Calculated properties

## Pd2Cu5Be5 [P4/nmm]
r²SCAN results
average volume per atom: 10.5 Å3/atom